* ZrSSe in P3m1, trigonal: PBE+D3(BJ) energy of formation -1.52 eV/atom
* AlB3N2P2 in P3m1, +2.4% biaxial strain in the (0001) plane: r2SCAN+D3(BJ) (remark: doubtful) energy relative to the unstrained cell 17.66 meV/atom
* NaCuSe in P4/nmm, tetragonal: PBE lowest optical phonon at the zone centre (negative if imaginary) 44.17 cm⁻¹
* Mg2HgSn2S5 in I4/mmm, tetragonal: SevenNet-0 (machine-learned potential) elastic constant C11 95.64 GPa, elastic constant C12 48.14 GPa, elastic constant C13 34.58 GPa, elastic constant C33 90.48 GPa, elastic constant C44 -14.32 GPa
* ZnGa2Se4 in Aem2: PBEsol density 5.226 g/cm³, mean distance to the nearest neighbour 2.417 Å, lattice constant a 7.792 Å, lattice constant b 7.789 Å, lattice constant c 10.90 Å; vs experimental value: ZnGa2Se4 (defect chalcopyrite (uncertain)): density = 5.21 g/cm³
* La3YO6 in Pm, monoclinic, (001) in-plane biaxial strain of -1%: SevenNet-0 (machine-learned potential) volume 15.9 Å³/atom
* PtPdGe2 in Pmn21: PBE density of states within about 0.2 eV of the Fermi level 0.276 states/eV per atom
* barium metatitanate in Pm-3m, cubic, with the lattice vectors of SrTiO3: PBE lowest optical phonon at the zone centre (negative if imaginary) -73.75 cm⁻¹
* MoSTe in P-3m1, trigonal: SevenNet-0+D3(BJ) (machine-learned potential) volume 20.0 Å³/atom
* Pb2TiSnO6 in Amm2, orthorhombic, +3.6% [010]/[001] shear strain: PBEsol (remark: doubtful: the cells may differ in a second way, such as a distortion that only some of them made, so their differences needn't come from the stated change) mean distance to the nearest neighbour 2.047 Å, shortest distance from O to its first shell of neighbours 1.800 Å, longest distance from O to its first shell of neighbours 2.280 Å
* hcp samarium metal: PBEsol net moment 6.52 μB/atom
* Fe2PdAs in I-4: PBE energy of formation -0.08 eV/atom
* Bi2MnFeO6 in R3: LDA net moment 0.70 μB/atom
* YNiBi in F-43m, on the lattice of YPtBi: r2SCAN calculated band gap 0.00 eV
* FeIr6Pt in P4/mmm: PBEsol net moment 0.29 μB/atom
* indium(II) sulfide, 2D sheet, +4.5% uniaxial strain along the shortest lattice vector, other dimensions fixed: r2SCAN+D3(BJ) calculated smallest direct gap 2.046 eV
* BiPb2TaO6 in Pmm2: PBE (remark: doubtful: it includes the strain energy of another functional's geometry) energy of formation -1.61 eV/atom
* Ti3Co3Ge2Si in P-6, hexagonal, (0001) in-plane biaxial strain of +1%: revPBE density of states within about 0.2 eV of the Fermi level 0.834 states/eV per atom
* SnPt2SSe5, 2D sheet, uniaxial strain of +0.5% in the sheet plane, transverse to the shortest primitive vector: PBE energy relative to the unstrained cell 0.173 meV/atom, uniaxial stress, positive in tension 0.326 N/m
* SnSiO4 in P21/c, -1.2% biaxial strain in the (001) plane: HSE06@PBE calculated band gap 4.23 eV
* CsRb in P4/mmm, tetragonal, (100) plane strained biaxially by +3%, remaining dimensions unchanged: r2SCAN density of states within about 0.2 eV of the Fermi level 0.896 states/eV per atom, mean Fermi velocity 5.150 10⁵ m/s
* IrPd2NiGe2 in P-4m2, tetragonal, uniaxial strain ε = -0.8% along [001]: LDA density of states within about 0.2 eV of the Fermi level 0.393 states/eV per atom
* HfZrGa6 in I4mm, tetragonal: RPBE (remark: doubtful: it includes the strain energy of another functional's geometry) energy of formation -0.36 eV/atom
* Ga2TeS in R-3m: LDA calculated band gap 0.00 eV